{"formula": "InScSe3", "sg": "P63/mmc", "xc": "MACE-MPA-0 (machine-learned potential)", "remark": "without LO-TO splitting", "ω_max(Γ) [cm^-1]": 287}
{"formula": "CuAl3", "sg": "Pm-3m", "xc": "DFT (LDA)", "bulk modulus B_0 [GPa]": 105}
{"formula": "Li₂ReCl₆", "sg": "R-3", "xc": "rSCAN", "remark": "not the ground state", "reciprocal of the direction-averaged inverse hole effective mass [m_e]": 2.050, "maximum atom-resolved spin moment [μB]": 2.438}
{"formula": "ordered ZnS₀.₈Se₀.₂", "sg": "R3m", "case": "[11-20] axis strained by -2.25%, remaining dimensions unchanged", "xc": "DFT-PBE", "electron effective mass m* [m_e]": 0.16}
{"formula": "CdLiF₃", "sg": "Pm-3m", "xc": "DFT-PBE", "volume per atom [Å³ per atom]": 10.5}
{"formula": "FeCo", "sg": "P-6m2", "case": "-1.5% equibiaxial strain in (0001)", "xc": "DFT-PBE", "wavenumber of the lowest-lying optical phonon at the Brillouin zone centre (negative if imaginary) [cm^-1]": 58.11}
{"formula": "zinc-blende GaSb", "sg": "F-43m", "xc": "PBEsol+D3", "volume per atom [Å³ per atom]": 28.6}
{"formula": "CsCl-type AgLi", "xc": "DFT-PBE", "remark": "doubtful", "mean Fermi speed [10⁵ m/s]": 9.947}
{"formula": "TaSTe", "sg": "R3m", "case": "on the lattice of ReSTe", "xc": "PBE+D3(BJ)", "mean density of states in a window of roughly ±0.2 eV centred on E_F [states/eV per atom]": 1.228, "mean Fermi speed [10⁵ m/s]": 2.067}
{"formula": "NiRu₃", "sg": "Immm", "case": "external pressure of 4.5 GPa", "xc": "vdW-DF-cx", "volume per atom [Å³ per atom]": 12.8}
{"formula": "ordered Ti₀.₅Hf₀.₅O₂", "sg": "Cmmm", "case": "+1.6% equibiaxial strain in (001)", "xc": "SevenNet-l3i5 (machine-learned potential)", "volume per atom [Å³ per atom]": 12.0}
{"formula": "MnFeCo6", "sg": "P4/mmm", "xc": "SevenNet-l3i5 (machine-learned potential)", "bulk modulus B_0 [GPa]": 182}
{"formula": "NiSi", "sg": "P63/mmc", "case": "started as NiAs type", "xc": "vdW-DF2", "mean density of states in a window of roughly ±0.2 eV centred on E_F [states/eV per atom]": 0.511, "energy difference ΔE with respect to the P213 phase [meV atom⁻¹]": -105.0}
{"formula": "ordered W₀.₇₅Mo₀.₂₅S₂", "sg": "Imm2", "case": "-1.5% uniaxial deformation along [100]", "xc": "PBE+D3(BJ)", "elastic strain energy [meV atom⁻¹]": 3.119, "tension-positive uniaxial stress [GPa]": -3.760}
{"formula": "CuGd₂O₄", "sg": "I4/mmm", "case": "+3% biaxial strain parallel to (001), zero out-of-plane strain", "xc": "MACE-MPA-0 (machine-learned potential)", "elastic strain energy [meV atom⁻¹]": 28.16, "half-trace of the in-plane stress tensor (compression negative) [GPa]": 10.79}
{"formula": "ordered Sc₀.₂₅Ga₀.₇₅N", "sg": "Pm-3m", "xc": "rSCAN", "volume per atom [Å³ per atom]": 10.0}